DFT results

[rev-vdW-DF2] α-cristobalite SiO2(101) surface with 4.9 single silanol groups per nm², band of the O-H stretch of weakly hydrogen-bonded OH bonded to Si (the 3rd highest in wavenumber of 3 such; one mode per cell) at the reacting site after the step Hf-O-H* + ZrCl4 → Hf-O-ZrCl3* + HCl (earlier: HfCl4 binds at O-H and loses Cl as HCl, then H2O replaces the grafted group's Cl with OH, releasing HCl (three times)), 1.6 nm² cell (remark: not checked against measurements; the product may have lower forms): infrared intensity (per cell, field normal to the surface) = 190 km/mol